r2SCAN+rVV10 with HSE06 band edges run on cubic Xe (100)/cubic InSb (100) heterostructure finished: hole barrier from Xe into InSb = -3.73 eV, electron barrier from InSb into Xe = 3.15 eV
HSE06 + SOC run on In0.6875Ga0.3125As0.5625Sb0.4375/Al0.1875Ga0.8125Sb heterojunction grown on In0.6875Ga0.3125As(001) finished: electron barrier from In0.6875Ga0.3125As0.5625Sb0.4375 into Al0.1875Ga0.8125Sb = 0.801 eV, hole barrier from In0.6875Ga0.3125As0.5625Sb0.4375 into Al0.1875Ga0.8125Sb = -0.176 eV, calculated bandgap of In0.6875Ga0.3125As0.5625Sb0.4375 = 0.199 eV, calculated bandgap of Al0.1875Ga0.8125Sb = 0.825 eV
HSE06 with r2SCAN's spin-orbit shift run on GaTe/PtSe2 vdW heterojunction finished: calculated bandgap of PtSe2 = 1.74 eV, calculated bandgap of GaTe = 2.11 eV
r2SCAN run on V-phase Sc2AlSi2, (301) surface finished: surface formation energy = 1.4 J m-2
r2SCAN+rVV10 run on La2O3 (0001) (A-type sesquioxide type)/Pt (111) interface finished: interfacial separation = 2.08 angstrom
r2SCAN run on SiO2 (space group I-42d) finished: heat of formation = -3.0 eV per atom [experiment: SiO2 (α-quartz, P3121): formation enthalpy = -217.5 kcal/mol (rotating-bomb calorimetry)]
HSE06 + SOC run on Si0.03125Ge0.875Sn0.09375/Si0.75Ge0.25 on Ge0.96875Sn0.03125(001) finished: electron barrier from Si0.03125Ge0.875Sn0.09375 into Si0.75Ge0.25 = -0.559 eV, hole barrier from Si0.03125Ge0.875Sn0.09375 into Si0.75Ge0.25 = 0.488 eV, calculated bandgap of Si0.03125Ge0.875Sn0.09375 = 0.527 eV, calculated bandgap of Si0.75Ge0.25 = 0.456 eV
HSE06 with r2SCAN's spin-orbit shift run on Mo0.75W0.25Se2/BiClTe vdW heterojunction finished: calculated bandgap of BiClTe = 1.54 eV, calculated bandgap of Mo0.75W0.25Se2 = 1.78 eV